| Compound | System | Functional | Remark | Result |
|---|---|---|---|---|
| oxygen-vacancy–nitrogen complex near the amorphous SiO2/amorphous InGaZnO4 interface (model no. 2) | within non-crystalline InGaZnO4, 1.3 Å from interface no. 2 | HSE06 | one site in one model; the glass itself may hold the carrier; includes a wider rearrangement of the stack; this method missed its lab check | (+2/-1) charge transition level above the a-InGaZnO4 VBM 2.12 eV |
| an O vacancy near the interface of amorphous Al2O3 on amorphous InGaZnO4 | 5.1 Å into the amorphous Al2O3 from interface 2 | HISS | one site in one model; one charge is only metastable; the same calculation in HSE06 missed its lab check | (+1/0) charge transition level above the a-InGaZnO4 VBM 3.79 eV |